With r²SCAN, we obtain for Hf7Au6Al2N5 [Cm, monoclinic] a bulk modulus B of 162 GPa.
Calculations on Cu2MgSiSe4 [I-42m, tetragonal] with r2SCAN+rVV10 yield a bulk modulus B of 69 GPa.
With r²SCAN, we obtain for Zr9SnTe17 [P3m1, trigonal] a bulk modulus B of 21 GPa.
Calculations on Mg2Pt4As [P4/mmm, tetragonal] with r²SCAN yield a bulk modulus B of 160 GPa.
With r²SCAN, we obtain for CoRhGe2 [C2/m, monoclinic] a bulk modulus B of 169 GPa.
Calculations on SrCu2GeSe4 [Ama2] with r²SCAN yield a bulk modulus B of 47 GPa.
Calculations on HgAl7Cr7TaSb8O48 [C2, monoclinic] with r2SCAN+U yield a bulk modulus B of 225 GPa.
With r²SCAN, we obtain for MnGa14SnAs16 [I-42m, tetragonal] a bulk modulus B of 70 GPa.
With r²SCAN, we obtain for Ra4CuAsS3 [P-3m1, trigonal] a bulk modulus B of 44 GPa.
Calculations on TaNi12Ge3 [P4/mmm, tetragonal] with r²SCAN yield a bulk modulus B of 219 GPa.
Calculations on Cs4Ge4Ta2O15 [R-3m] with r²SCAN yield a bulk modulus B of 70 GPa.
With GGA-PBEsol, we obtain for CaNi4Al [Cmmm, orthorhombic] a bulk modulus B of 134 GPa.